DFT results

DFT-LDA gives a (100)-oriented tetragonal TaGeSb surface (#129) (7.4 Å thick) (remark: doubtful: it includes the strain energy of another functional's geometry) an E_surf of 1.8 J/m².
r2SCAN meta-GGA gives a (010)-oriented orthorhombic ScNiGe surface (#62) (4.0 Å thick) an E_surf of 1.8 J/m².
DFT (PBEsol) predicts that the (110) surface of CuAl8 (I4/mmm) (11.9 Å film) has an E_surf of 1.1 J/m².
r2SCAN meta-GGA gives a (010)-oriented orthorhombic CoPt6Ni5 surface (#65) (5.7 Å thick) an E_surf of 2.3 J/m².
r2SCAN meta-GGA gives the (110) surface of K2NaZnF6 (Fm-3m) (8.8 Å film) an E_surf of 0.5 J/m².
PET-OMAD-S (machine-learned potential) predicts that the (110) surface of CaY2Se4 (Imma) (5.8 Å film) has an E_surf of 0.4 J/m².
BEEF-vdW gives a (11-20)-oriented trigonal CrMoCN surface (#156) (7.0 Å thick) (remark: doubtful: it includes the strain energy of another functional's geometry) an E_surf of 2.8 J/m².
DFT-LDA gives the (111) surface of Cu3Si (Pm-3m) (8.3 Å film) (remark: doubtful: it includes the strain energy of another functional's geometry) an E_surf of 1.5 J/m².
r2SCAN+rVV10 predicts that a (100)-oriented monoclinic Co2Ge3O8 surface (#12) (14.3 Å thick) (remark: doubtful: it includes the strain energy of another functional's geometry) has an E_surf of 0.9 J/m².
DFT (PBEsol) predicts that a (11-20)-oriented hexagonal KPbBi surface (#186) (9.3 Å thick) has an E_surf of 0.3 J/m².
revTPSS gives the (001) surface of PtN2 (Pa-3) (12.0 Å film) (remark: doubtful: it includes the strain energy of another functional's geometry) an E_surf of 2.2 J/m².
r2SCAN-L gives a (100)-oriented monoclinic CoNiInSb surface (#4) (19.4 Å thick) (remark: doubtful: it includes the strain energy of another functional's geometry) an E_surf of 0.4 J/m².
PET-OMat-S (machine-learned potential) predicts that a (100)-oriented tetragonal TiBi4 surface (#124) (13.9 Å thick) has an E_surf of 0.1 J/m².
r2SCAN meta-GGA gives a (110)-oriented cubic YbGa surface (#221) (10.0 Å thick) (remark: doubtful: two programs disagree under PBEsol) an E_surf of 0.9 J/m².
DFT (PBEsol) predicts that a (11-20)-oriented trigonal U2SbN2 surface (#164) (3.8 Å thick) has an E_surf of 1.4 J/m².
DFT (PBEsol) gives a (110)-oriented cubic lead(IV) sulfide surface (#205) (9.7 Å thick) an E_surf of 0.3 J/m².
r2SCAN meta-GGA gives a (010)-oriented monoclinic CsPdBr3 surface (#12) (10.7 Å thick) an E_surf of 0.1 J/m².
r2SCAN+SOC gives a (100)-oriented tetragonal Sr2MgZnBi4 surface (#119) (6.8 Å thick) (remark: doubtful: it includes the strain energy of another functional's geometry) an E_surf of 0.6 J/m².
HSE06 hybrid DFT gives the (001) surface of Au8ZnAl2 (P-1) (6.6 Å film) (remark: doubtful: it includes the strain energy of another functional's geometry) an E_surf of 0.8 J/m².
PET-OMAD-S (machine-learned potential) gives the (110) surface of Pt4Au (I4/m) (13.3 Å film) an E_surf of 2.2 J/m².
r2SCAN meta-GGA predicts that a (110)-oriented tetragonal YZr2Zn surface (#99) (9.3 Å thick) has an E_surf of 1.3 J/m².
MACE-MPA-0 (machine-learned potential) gives a (010)-oriented orthorhombic FeCoSi surface (#62) (7.4 Å thick) an E_surf of 2.4 J/m².
HSE06 hybrid DFT gives a (001)-oriented orthorhombic WIrCo2 surface (#63) (8.3 Å thick) (remark: doubtful: it includes the strain energy of another functional's geometry) an E_surf of 2.5 J/m².
HSE06 hybrid DFT predicts that a (100)-oriented monoclinic RuCu5 surface (#12) (7.7 Å thick) (remark: doubtful: it includes the strain energy of another functional's geometry) has an E_surf of 1.5 J/m².